{"formula": "the gas-phase ion-pair formation e⁻ + CuBr → Cu⁺ + Br⁻ + e⁻", "xc": "ωB97M-V//ωB97X-D3(BJ)", "remark": "not checked against measurements", "thermodynamic energy threshold E_thr at 0 K [eV]": 7.73}
{"formula": "Zr substituting for Hf at the 180° domain wall on (010) in ferroelectric orthorhombic (Pca2_1) Hf0.5Zr0.5O2", "case": "with the tetragonal pattern reversed and the polar layers in register, which is locally Pbca, cations ordered in planes that alternate along c, at +1% biaxial strain across the polar axis, charge 0, defect at (0, 0, 0) of the non-polar parent's cell, one defect per 53 Å² of wall", "xc": "r²SCAN on r²SCAN+rVV10 geometries", "remark": "not checked against measurements", "defect–domain-wall binding energy (positive = attractive) [eV]": 0.002, "abs(ΔE) between the two domains [eV]": 0.000}
{"formula": "Si2N2O", "sg": "Cmc21", "case": "C on N's site next to C on N's site, charge +1, spin 1/2, about C1 symmetry", "xc": "DD-PBE0 on HSE06 geometries", "remark": "this charge is never the stable one", "sum of C atomic spin populations [electrons]": 0.82, "sum of N atomic spin populations [electrons]": 0.06, "sum of O atomic spin populations [electrons]": 0.08, "sum of Si atomic spin populations [electrons]": 0.04}
{"formula": "reaction Pt(cyclo[CCHCHCHCH])(CH3)3* → Pt(CH3)3* + cyclo[CCHCHCHCH]* on Si-terminated PtSi(011) (axes b < a < c)", "xc": "optB88-vdW//rev-vdW-DF2", "remark": "the same calculation in rev-vdW-DF2 missed its lab check", "activation energy from the adsorbed reactant [eV]": 0.73}
{"formula": "elementary step CCHC(CHC)CHC* + * → CCHCCHC* + CHC* on Ni(111)", "xc": "harmonic transition-state theory on optB88-vdW//rev-vdW-DF2", "remark": "the same calculation in rev-vdW-DF2 missed its lab check on barriers", "log10 kf(200 °C) in s⁻¹": 0.3, "log10 kf(300 °C) in s⁻¹": 2.6, "log10 kf(400 °C) in s⁻¹": 4.3, "300 °C reverse rate constant per site at unit coverages, log10(k/s⁻¹)": 3.9}
{"formula": "amorphous InGaZnO4", "case": "Zn atom (bonded to 5 O; 3.86 Å from the defect) at an O vacancy (charge 0; the missing O was bonded to 1 In and 2 Ga; nearest metals Ga at 1.9 Å, In at 2.2 Å, Ga at 3.0 Å, In at 3.0 Å and Zn at 3.5 Å)", "xc": "LAK on r²SCAN geometries", "remark": "such values missed their lab check; a learned potential made the glass; includes a lasting rearrangement of the glass", "⁶⁷Zn C_Q [MHz]": 21.2}
{"formula": "rutile TiO2", "case": "Fe substitutional on Ti (Fe_Ti), charge -2, spin 2, about D2h symmetry, nucleus: O with 2 Ti at 1.88 Å and 1 Fe at 2.04 Å, 2.04 Å from the atom with the most spin, mean of 2 alike", "xc": "hybrid DFT (HSE06)", "Np↑ − Np↓ in the atom's PAW sphere [electrons]": 0.013}
{"formula": "clean TiN (100) facet", "case": "reaction [C6H6N]* + Hf(NMe2)4 → NMe2* + [C6H6N]Hf(NMe2)3 (Hf(NMe2)4 = tetrakis(dimethylamido)hafnium) at a full inhibitor layer of aniline (bound by aniline → C6H6N* + ½ H2; 4.5 per nm²), 1.78 nm² periodic slab, gas held at 10 Pa", "xc": "transition-state theory on rev-vdW-DF2//r²SCAN+rVV10", "remark": "not checked against measurements; from a constrained structure, not a true saddle; its electronic state is in doubt; the final products' energy is unknown; with estimated vibrations", "log10 of the net rate per site in s⁻¹ at 150 °C, ignoring competing reactions": -54.3, "log10 of the net rate per site in s⁻¹ at 250 °C, ignoring competing reactions": -45.4, "log10 of the net rate per site in s⁻¹ at 350 °C, ignoring competing reactions": -39.3}
{"formula": "fluorinated α-Al2O3(0001), with 15.3 bridging F per nm², after replacing 2.9 O per nm² by 2 F each", "case": "removal of one surface atom as AlF3(g), 1.37 nm² cell", "xc": "RPBE//r²SCAN+rVV10", "remark": "not checked against measurements; a rebuilt layer, which a real surface needn't reach; an upper bound", "minimum removal energy over the sites sampled, any ligands coming from the surface [eV]": 1.44}
{"formula": "W(110)/TiN(001)/W(110) stack (bcc W, 6 atomic planes of rocksalt TiN)", "case": "written from the bottom layer up, lattice-matched with 15:12:15 surface cells, strains up to 2.2%, close-packed rows misoriented by 8° at the lower interface and 8° at the upper", "xc": "DFT (r2SCAN)", "remark": "an idealized interface", "net Bader charge of the lower W normalized to interface area [e/nm²]": 0.7, "Q_Bader/A of the TiN [e/nm²]": -1.5, "net Bader charge per unit area of the upper W [e/nm²]": 0.7}
{"formula": "W2N", "sg": "No. 141", "case": "random vacancies on the N sublattice, 19% of N sites, equivalent to 6.2 per 100 total lattice sites, no thermal vibrations, isotropic average", "xc": "PBEsol + Kubo-Greenwood", "remark": "not checked against measurements", "electrical resistivity in the T → 0 limit [μΩ cm]": 66.6, "residual resistivity per unit defect concentration [μΩ cm per % of sites]": 11}
{"formula": "wurtzite ZnO", "case": "Y substitutional on Zn (Y_Zn), defects of charge +1, no scattering by free electrons or holes, mean over crystal directions", "xc": "PBEsol (partly with r²SCAN force constants) + T-matrix and Boltzmann transport", "remark": "the same calculation in r2SCAN missed its lab check on dopants that give free carriers; the defect's scattering is probably a little low", "lattice thermal conductivity (LTC) with 1 × 10^17 defects/cm^3 at T = 300 K [W/(m·K)]": 46.3, "κph (T = 300 K, n_def = 1 × 10¹⁸ cm⁻³) [W/(m·K)]": 45.8, "κL at 300 K with 1 × 10¹⁹ defects/cm³ [W/(m·K)]": 42.6, "lattice thermal conductivity at 300 K for a defect concentration of 1 × 10²⁰ cm⁻³ [W/(m·K)]": 31.3, "lattice part of the thermal conductivity at 300 K with 1 × 10²¹ defects per cm³ [W/(m·K)]": 14.4}
{"formula": "Co at the Σ9 symmetric tilt boundary with GB plane (114) and tilt axis [1-10] in bcc W", "case": "on a W site at a distance of 1.4 Å from the grain boundary plane, 1 solute atom per 0.85 nm² of boundary", "xc": "DFT (r2SCAN)", "remark": "this method missed its lab check", "solute segregation energy, referenced to a substitutional site in bulk W (negative values favour segregation) [eV]": -0.69}
{"formula": "a-SiO2 (4.1 OH/nm²)", "case": "reaction O-H* + Ru(EtCp)2 → O-Ru(EtCp)* + EtCpH (Ru(EtCp)2 = bis(ethylcyclopentadienyl)ruthenium) at a full inhibitor layer of dichlorodimethylsilane (bound by SiMe2Cl2 + H* → SiC2H6Cl* + HCl; 2.8 per nm²), less one molecule per cell,, 1.45 nm² periodic slab, gas held at 10 Pa", "xc": "transition-state theory on optB88-vdW//r²SCAN+rVV10", "remark": "not checked against measurements; one patch of a glass that a learned potential made; the slab has a lower form; with estimated vibrations", "log10 of the net rate per site in s⁻¹ at 150 °C, ignoring competing reactions": -19.5, "log10 of the net rate per site in s⁻¹ at 250 °C, ignoring competing reactions": -16.4, "log10 of the net rate per site in s⁻¹ at 350 °C, ignoring competing reactions": -14.3}
{"formula": "Si-I", "case": "substitutional I dopant (I_Si), defect charge of +1", "xc": "DFT (PBEsol)", "remark": "rough, as its electronic state depends on the k-points", "on-site spring constant k_min of iodine in the most compliant direction [eV/Å²]": 3.2, "on-site force constant of I along the intermediate principal axis [eV/Å²]": 3.2, "on-site force constant of I along the stiffest direction [eV/Å²]": 4.0}
{"formula": "polar Pca2₁ phase of HfO2 with 3.12 cat.% Ba and compensating vacancies on 1.56% of O sites", "case": "(001) film, -1% biaxial strain, one Hf31BaO63 SQS, lowest-barrier unconstrained switching path found, 32 f.u.", "xc": "DFT (PBEsol)", "remark": "not checked against measurements; the path passes a structure below both polar states", "polarisation switching barrier [meV per formula unit]": 32.0}
{"formula": "a-HfO2 (6.7 OH/nm²)", "case": "HfCl4 adsorbed on a full inhibitor layer of pyrrole (bound by pyrrole + OH* → C4H4N* + H2O; 3.3 per nm²), 1.19 nm² periodic slab, gas held at 10 Pa", "xc": "transition-state theory on HSE06-D3(BJ)//r²SCAN+rVV10", "remark": "not checked against measurements; one patch of a glass that a learned potential made; with estimated vibrations", "log10(θ) at adsorption-desorption equilibrium for the intact molecule, 250 °C, reactions ignored": -3.7}
{"formula": "gaseous Zr(OMe)⁻", "case": "triplet, anion of: methoxozirconium", "xc": "ωB97M-V//ωB97X-D3(BJ)", "remark": "the singlet is spin-contaminated, so the true gap is probably about twice this", "ΔE_elec(singlet − triplet) [eV]": 0.31}
{"formula": "gas-phase dissociative ionization e⁻ + AlMe2(NHMe) → AlMe2 + NHMe⁺ (rearranged) + 2 e⁻", "xc": "CCSD(T)//ωB97X-D3(BJ)", "remark": "not checked against measurements", "thermodynamic energy threshold E_thr at 0 K [eV]": 10.36}
{"formula": "gas-phase dissociative ionization e⁻ + ZrCp(NMe2)3 → Zr(NMe2)3⁺ + Cp + 2 e⁻", "xc": "ωB97M-V//ωB97X-D3(BJ)", "remark": "not checked against measurements", "thermodynamic energy threshold E_thr at 0 K [eV]": 9.36}
{"formula": "aqueous-phase scission of the Si-O linkage by HF2⁻ in the Si(CH3)2F-OSiH3 cluster representing an organosilicate low-κ dielectric", "case": "3 additional explicit water molecules, 1 M etchant, associative mechanism", "xc": "ωB97M-V/SMD//B3LYP-D4", "remark": "this method missed its lab check", "electronic complexation energy (reactant complex minus separated reactants) [kJ mol⁻¹]": -25.9, "TS1 electronic energy relative to the free reactants (Si-F bond forms) [kJ mol⁻¹]": -11.5, "electronic energy of the intermediate adduct with respect to the isolated reactants [kJ mol⁻¹]": -22.3, "relative electronic energy of transition state 2 (Si-O scission and H transfer, separated reactants as zero) [kJ mol⁻¹]": 0.9, "electronic energy ΔE of the product complex referenced to the free reactants [kJ mol⁻¹]": -25.9}
{"formula": "Al2Ti", "sg": "Cmmm", "case": "0.2 at.% excess Ti, with the a axis shorter than b", "xc": "PBEsol + dilute-defect thermodynamics", "remark": "the same calculation in r2SCAN missed its lab check on diffusion in compounds", "effective Arrhenius activation energy at 300 °C for vacancy-mechanism diffusion along [010] via V_Al, vacancy formation included [eV]": 2.94, "effective Arrhenius activation energy at 300 °C for vacancy-mechanism diffusion along [010] via V_Ti, vacancy formation included [eV]": 4.54, "effective activation energy for diffusion along b via the Ti antisite-vacancy pair at 300 °C (formation + migration) [eV]": 3.02, "effective activation energy for diffusion via Al interstitials along the b axis at 300 °C (formation + migration) [eV]": 6.02}
{"formula": "the gas-phase dissociative electron attachment e⁻ + HfCl2 → HfCl + Cl⁻", "xc": "B2GP-PLYP-D3(BJ)//ωB97X-D3(BJ)", "remark": "not checked against measurements; spin-contaminated", "thermodynamic energy threshold E_thr at 0 K [eV]": 1.73}
{"formula": "zinc blende InAs", "sg": "No. 216", "xc": "PBEsol (partly with r²SCAN force constants) + 3- and 4-phonon and isotope scattering", "remark": "not checked against measurements; the host's gap nearly or wholly closes in this functional", "⟨τph⁻¹⟩ (0.5 THz, 300 K) [ns⁻¹]": 3.2, "⟨τph⁻¹⟩ (1 THz, 300 K) [ns⁻¹]": 7.5, "⟨τph⁻¹⟩ (1.5 THz, 300 K) [ns⁻¹]": 40, "⟨τph⁻¹⟩ (2 THz, 300 K) [ns⁻¹]": 110}
{"formula": "substrate-free ZrO2 film 6 cation layers thick, cut parallel to the (010) plane of the monoclinic P21/c crystal", "case": "peroxide-type oxygen adsorption on both sides, 2 O per side per 27 Å² cell", "xc": "PBEsol on r²SCAN+rVV10 geometries", "remark": "not checked against measurements", "surface energy per unit area (mean of both faces, relative to the crystal and free O2 at 0 K) [J/m²]": 1.2, "energy with respect to the bulk monoclinic (P21/c) phase and isolated O2 at 0 K [meV per cation]": 332.6, "reaction energy per O added to the bare film as a peroxide from O2 (negative if favourable) [eV]": -0.115, "absolute value of the vacuum-level discontinuity across the film [eV]": 0.01}
{"formula": "Ge", "sg": "P63/mmc", "case": "slip by 1/3[-12-10] on (10-10), between atomic planes 1.15 Å apart, between its closer planes", "xc": "PBEsol on r²SCAN geometries", "remark": "not checked against measurements", "γ_usf with in-plane atomic positions held fixed and relaxation along the plane normal [mJ/m²]": 1847}
{"formula": "In-Zn-O in the amorphous phase (In:Zn at. ratio 2:1)", "case": "In atom (bonded to 5 O at 2.13 to 2.20 Å), quenched sample no. 1, free of defects", "xc": "r²SCAN with semicore states", "remark": "such values missed their lab check, which had only other elements; a learned potential made the glass", "¹¹⁵In quadrupolar coupling constant C_Q [MHz]": 302}
{"formula": "bare Ir(111) surface", "case": "reaction TaCl5 → TaCl4* + Cl* (dissociative adsorption), 1.02 nm² surface cell", "xc": "rev-vdW-DF2//r²SCAN+rVV10", "remark": "not checked against measurements", "E_ads before reaction (negative = bound) [eV]": -2.23, "reaction energy relative to the separated reactants [eV]": -2.34, "reaction energy at the most stable site found, from separated reactants to product [eV]": -2.41}
{"formula": "adsorption system of CO on hydroxylated Y2O3(111) (bixbyite), 3.1 bridging OH nm^-2", "case": "adsorbed without dissociation, 0.52/nm²", "xc": "HSE06-D3//r²SCAN+rVV10", "remark": "not checked against measurements", "adsorption energy (negative if bound) [eV]": -0.39}
{"formula": "aqueous [Ni(H2PO4)2(H2O)4]", "case": "octahedral, triplet, ligand bound by 2 phosphoryl O, protonated at phosphoryl O ×4; ligand, in any protonation state: phosphate", "xc": "B3LYP-D4/C-PCM with no outer waters", "shortest bond length from Ni to the ligand's phosphoryl O [Å]": 2.069, "longest bond length from Ni to the ligand's phosphoryl O [Å]": 2.093, "min. Ni–water bond length [Å]": 2.095, "largest Ni–Ow bond distance [Å]": 2.107}
{"formula": "polar Pca2₁ phase of Hf0.5Zr0.5O2 with 18.8 cat.% Al and compensating vacancies on 4.69% of O sites", "case": "0 GPa, Hf13Zr13Al6O61 quasirandom supercell, single configuration, single domain, 1-axis on the long axis, 3-axis on the polarization vector as defined from cubic fluorite", "xc": "hybrid DFT (HSE06)", "remark": "not checked against measurements", "C44 [GPa]": 77, "C55 [GPa]": 61, "C66 [GPa]": 85}
{"formula": "the reaction Mo(PhMe)* + O* → Mo(cyclo[C(CH2)CHCHCHCHCH])* + OH* on Mo(110)", "xc": "harmonic transition-state theory on rev-vdW-DF2", "remark": "this method missed its lab check on barriers; the barrier may be far too high, as the path may not begin at the reactant's lowest pose", "log10 of the forward rate coefficient in s⁻¹ per surface site at 200 °C, for unit coverages of the reactants": -7.7, "log10 of the forward rate coefficient in s⁻¹ per surface site at 300 °C, for unit coverages of the reactants": -4.2, "log10 of the forward rate coefficient in s⁻¹ per surface site at 400 °C, for unit coverages of the reactants": -1.7, "300 °C reverse rate constant per site at unit coverages, log10(k/s⁻¹)": -0.7}